Calculated properties

| formula | symmetry | system | method | result |
|---|---|---|---|---|
| ordered NaMgSb0.5As0.5 | Pmma, #51 | point defect Ge_{Sb}, 1 in 4 | r2SCAN | computed width of the largest electronic gap close to E_F 1.379 eV; computed ε(lowest unoccupied) − ε(highest occupied) 0.000 eV |
| LiMg2Ga | Fm-3m | neutral Li vacancy, 32-atom cell | r2SCAN+rVV10 | density of states N(E) averaged over approximately E_F ± 0.4 eV 0.173 states/eV per atom |